Simulation summary

[PBEsol+DMFT] vanadium(III) oxyfluoride (VOF) [P41212]: highest long-lived on-site d-electron moment in the paramagnetic (PM) phase = 1.974 Bohr magnetons, largest unscreened (instantaneous) d-shell local moment = 2.151 Bohr magnetons
[optB88-vdW] LaPtSb [P63mc], neutral point defect La_{i}, 24-atom cell, chemical potentials of the pure elements (remark: doubtful: it includes the strain energy of another functional's geometry): formation enthalpy = 3.30 eV
[GGA-PBEsol] Hf2TiMoN2 [Amm2]: volume per atom = 13.5 A^3/atom
[WC] RbK2Mn2F7 [I4/mmm], point defect Ga_{Mn}, 1-in-4 replacement (remark: not the ground state): net spin magnetisation per cell = 14 Bohr magnetons, maximum spin magnetic moment on a single atom = 4.599 Bohr magnetons